r2SCAN predicts that orthorhombic Mg2Cu2Al (Immm, no. 71) has a colour CIELAB (L*) of 83, a colour CIELAB (a*) of 2, a colour CIELAB (b*) of -7 and a colour CIELAB (C*) of 8.
r2SCAN gives tetragonal La2Pt3CuP4 (P-4m2, no. 115) a states at Fermi level with spin-orbit coupling of 0.25 per eV per atom and a cohesive energy with spin-orbit coupling of 5.14 eV/atom.